Task: estimate the HSE06 result for Ba2CuO2Cl [R-3m].
Answer: calculated band gap 3.95 eV

Q: What does optB86b-vdW give for TaF$_4$ [I4/mmm, no. 139]?
A: The density of states N(E) averaged over approximately E$_F$ ± 0.4 eV is 0.577 states/eV per atom.

Experimentally, Fe (Fm-3m) has a = 3.59 Å (fcc, metastable fcc phase). Experimentally, Fe (alpha, Im-3m) has a density of 7.874 g/cm³.
Task: estimate the r²SCAN result for Fe [Fm-3m, no. 225] (remark: doubtful).
Answer: cell parameter a 3.413 angstrom, crystallographic density D$_x$ 9.333 g cm⁻³, ⟨d$_{NN}$⟩ 2.413 angstrom and mean bond length at the Fe site for 12-fold coordination 2.413 angstrom

Q: What does r²SCAN give for CuSnO$_2$ [P6$_3$/mmc, no. 194]?
A: The density of states N(E) averaged over approximately E$_F$ ± 0.2 eV is 0.464 states/eV per atom and the spin polarisation in the vicinity of the Fermi level is -58.13 %.

Q: What does LDA give for ZnPt$_2$In [Cmcm, no. 63]?
A: The mean atomic volume is 15.4 A^3/atom.

Task: estimate the PBEsol result for OsGa$_2$ [I4/mmm, no. 139].
Answer: mean atomic volume 14.0 A^3/atom

Task: estimate the MACE-MPA-0 (machine-learned potential) result for Zr$_3$NbPd$_2$ [P4/mmm, no. 123].
Answer: mean atomic volume 19.5 A^3/atom

Q: What does optB86b-vdW give for Mg$_3$ZnZr$_4$Bi$_4$ [I4mm, no. 107] (remark: doubtful: it includes the strain energy of another functional's geometry)?
A: The formation energy referenced to the P4/nmm phases of MgZrBi and ZnZrBi is 6.360 meV per atom.

Q: What does HISS give for MgHfZnGa [Pmmm, no. 47]?
A: The calculated band gap is 0.00 eV.

Task: estimate the PET-OMat-S (machine-learned potential) result for TaW$_2$Mo$_5$ [I4/mmm, no. 139].
Answer: ΔH$_f$ -0.07 eV/atom

Q: What does TASK give for Zr2TiCu [P4/mmm] (+3% biaxial strain in the (100) plane, other dimensions held)?
A: The density of states N(E) averaged over approximately E$_F$ ± 0.2 eV is 0.716 states/eV per atom and the average v$_F$ is 2.806 10⁵ m/s.

Q: What does r²SCAN give for Mo$_2$WRuCN [C2, no. 5]?
A: The cell parameter a is 5.913 angstrom, the lattice constant b is 8.221 angstrom, the c-axis lattice parameter is 4.179 angstrom, the crystallographic density D$_x$ is 11.61 g cm⁻³, the ⟨d$_{NN}$⟩ is 2.096 angstrom and the mean bond length at the Mo site for 3-fold coordination is 2.100 angstrom.

Task: estimate the r2SCAN+D3(BJ) result for AgGeSeS$_2$ [C2/m, no. 12] (+3% (001) biaxial strain, out-of-plane dimension fixed) (remark: without LO-TO splitting).
Answer: highest phonon wavenumber at q = 0 (without LO–TO splitting) 394 cm⁻¹

Task: estimate the r²SCAN result for TaCuGa$_2$ [P4/mmm, no. 123].
Answer: density of states N(E) averaged over approximately E$_F$ ± 0.2 eV 0.199 states/eV per atom, average v$_F$ 8.322 10⁵ m/s, Drude ħω_p (rms average over x, y and z) 5.410 eV, ab-plane unscreened plasma frequency 5.290 eV, bare c-axis plasma frequency ω$_p$,c 5.641 eV and orientation-averaged ρλ product 15.98 10⁻¹⁶ Ω m²

Task: estimate the r2SCAN+SOC result for In$_4$NAs$_3$ [P3m1, no. 156].
Answer: mean atomic volume 25.0 A^3/atom

Task: estimate the PBEsol result for CsNO2 [Amm2].
Answer: softest optical mode frequency at q = 0 (negative if unstable) 64.65 cm⁻¹

Q: What does MACE-MPA-0 (machine-learned potential) give for Nb$_2$W$_3$C$_2$N$_3$ [P-6m2, no. 187]?
A: The C$_{44}$ is 76.32 GPa, the ν$_{VRH}$ is 0.344, the polycrystalline longitudinal elastic wave velocity v$_l$ is 6.100 km s⁻¹, the shear sound speed (polycrystalline) is 2.975 km s⁻¹ and the Θ$_D$ (elastic) is 455.2 K.

Task: estimate the WC result for MAX-phase V$_2$CGe.
Answer: density of states N(E) averaged over approximately E$_F$ ± 0.2 eV 0.647 states/eV per atom

Q: What does HSE06 give for YScIrZn [F-43m, no. 216] (remark: without LO-TO splitting)?
A: The highest phonon wavenumber at q = 0 (without LO–TO splitting) is 220 cm⁻¹.

Task: estimate the r2SCAN+rVV10 result for Rb$_2$AuBr$_3$Cl [Amm2, no. 38].
Answer: density of states N(E) averaged over approximately E$_F$ ± 0.4 eV 0.318 states/eV per atom

Q: What does PBEsol give for ZrAs [P63/mmc] (started as NiAs type)?
A: The density of states N(E) averaged over approximately E$_F$ ± 0.2 eV is 0.605 states/eV per atom, the average v$_F$ is 4.199 10⁵ m/s, the Drude ħω_p (rms average over x, y and z) is 3.800 eV, the ab-plane unscreened plasma frequency is 3.443 eV, the bare c-axis plasma frequency ω$_p$,c is 4.430 eV and the orientation-averaged ρλ product is 15.27 10⁻¹⁶ Ω m².

Q: What does WC give for Sr3CaZn2 [P4/mmm]?
A: The density of states N(E) averaged over approximately E$_F$ ± 0.2 eV is 0.701 states/eV per atom.

Task: estimate the PBEsol result for BeCdSi$_2$P$_4$ [I-4, no. 82].
Answer: average high-frequency dielectric constant 10.75 and long-wavelength refractive index n$_∞$ averaged over polarisation directions 3.278

Q: What does LAK give for SrCaMgAsSb [Cmc2$_1$, no. 36]?
A: The calculated band gap is 1.45 eV.

Q: What does HSE06 give for La$_2$AgPt$_5$Al$_4$ [Cmmm, no. 65]?
A: The calculated band gap is 0.00 eV.

Q: What does HSE06 give for In$_2$PtAg [P4/mmm, no. 123]?
A: The calculated band gap is 0.00 eV.

Q: What does GW (G0W0@r2SCAN) give for CaZnOTe [P6$_3$mc, no. 186]?
A: The calculated band gap is 2.88 eV.

Task: estimate the vdW-DF-cx result for Sc2In2YN5 [R3m].
Answer: ΔH$_f$ -1.36 eV/atom

Task: estimate the PET-OMat-S (machine-learned potential) result for Al$_5$N$_2$As$_3$ [R3m, no. 160] (remark: without LO-TO splitting).
Answer: highest phonon wavenumber at q = 0 (without LO–TO splitting) 655 cm⁻¹

Q: What does PBEsol give for Mg2Zn2S3Se [Pm] (-1.6% uniaxial strain along [010]) (remark: without LO-TO splitting)?
A: The highest phonon wavenumber at q = 0 (without LO–TO splitting) is 351 cm⁻¹.

Q: What does r²SCAN give for ordered CdS$_{0.375}$Se$_{0.625}$ [R3m, no. 160] (remark: without LO-TO splitting)?
A: The highest phonon wavenumber at q = 0 (without LO–TO splitting) is 288 cm⁻¹.

Q: What does LDA give for Mg$_3$HgSSe$_3$ [Amm2, no. 38]?
A: The conduction-band effective mass is 0.14 m0.